DFT results

| formula | space group | case | theory | remark | result |
|---|---|---|---|---|---|
| ordered InSbS<sub>1.5</sub>Se<sub>1.5</sub> | R3m, No. 160 | - | r²SCAN+D3(BJ) | - | atomic volume 24.8 Å³/atom |
| HfAuAg | I4mm, No. 107 | - | r2SCAN | - | near-Fermi-level density of states (DOS, window half-width ≈ 0.2 eV) 0.504 states/eV per atom; average electron speed at the Fermi level 2.413 10⁵ m/s; direction-averaged Drude plasma frequency 2.417 eV; bare in-plane plasma frequency ω<sub>p</sub>,ab 2.459 eV; c-axis Drude plasma frequency 2.331 eV; ρ × λ (directional average) 28.71 10⁻¹⁶ Ω m² |
| ordered LiMg<sub>0.5</sub>Cd<sub>0.5</sub>As | P-4m2, No. 115 | - | PBEsol | doubtful | ε<sub>s</sub> 16.3 |
| MnCoTe | F-43m | +3% uniaxial strain along [111], other dimensions held | rMS-RPBEl | - | near-Fermi-level density of states (DOS, window half-width ≈ 0.2 eV) 0.456 states/eV per atom; average electron speed at the Fermi level 4.313 10⁵ m/s; near-E<sub>F</sub> spin polarization 97.82 %; max. atomic spin moment m<sub>s</sub> 3.792 μ_B; elastic strain energy 7.139 meV atom⁻¹; stress along the uniaxial loading direction (positive for tension) 4.865 GPa |